Calculated properties

(101)-oriented α-cristobalite SiO2 with 4.9 single surface silanol groups per square nanometer, etch step (*NH)Si(CH3)3 + H2O(g) → *NH2 + Si(CH3)3(OH)(g) (H2O breaking the last Si-N back bond), 1.63 nm² cell / HSE06-D3(BJ)//r2SCAN+rVV10 / vacuum-aligned lowest unoccupied level of the product slab, free of gaseous products -1.21 eV
otherwise clean GaP(001)-2×4 with mixed dimers, reaction AsH2C(CH3)3(g) + Cl* → AsHC(CH3)3* + HCl(g) (exchange with a surface group; the molecule's H atom bonds to the surface group's Cl atom, and the rest of the molecule stays on the surface) at a surface Ga atom, a neighbouring P bears H, 2.36 nm² cell / r2SCAN+rVV10 (remark: its k-points omit Γ, so the gap may be too wide) / lowest unoccupied energy level of the product slab with respect to vacuum, without any gaseous by-product -3.39 eV
(0001) face of β-Si3N4 bearing 6.0 NH2 and 6.0 NH per 100 Å², reaction N-Zr(C5H5)(NMe2)2* + NH3 + NH3 → N-Zr(C5H5)(NH2)(NMe2)* + HNMe2 + NH3 (co-reactant's ligand exchange; following N-H* + ZrCp(NMe2)3 → N-Zr(C5H5)(NMe2)2* + HNMe2; the grafted Zr is bonded to one NH of the surface), 1.50 nm² cell / HSE06-D3(BJ)//r2SCAN+rVV10 / lowest unoccupied energy level of the product slab with respect to vacuum, without any gaseous by-product -0.83 eV
diamond(100)-(2×1) with each dimer atom capped by one H, etch step (*C)2(*CH)CH + HCl(g) → (*C)2(*CH)CCl + H2(g) (HCl replacing H), 1.01 nm² cell / HSE06-D3(BJ)//r2SCAN+rVV10 (remark: its k-points omit Γ, so the gap may be too wide) / vacuum-aligned lowest unoccupied level of the product slab, free of gaseous products -0.92 eV
hydroxylated MgO(111), with 13.1 bridging OH per nm², reaction O-H* + ZnEt2 → O-ZnEt* + C2H6 (first ligand exchange), 0.91 nm² cell / HSE06-D3(BJ)//r2SCAN+rVV10 / lowest unoccupied energy level of the product slab with respect to vacuum, without any gaseous by-product -1.71 eV
I-Ge(100) surface (2×1, 1 I on each dimer atom), etch step (*Ge)2(*GeI)GeI + H2O(g) → (*Ge)2(*GeI)Ge(OH) + HI(g) (H2O replacing I), 1.28 nm² cell / r2SCAN+rVV10 (remark: its k-points omit Γ, so the gap may be too wide) / vacuum-aligned lowest unoccupied level of the product slab, free of gaseous products -4.39 eV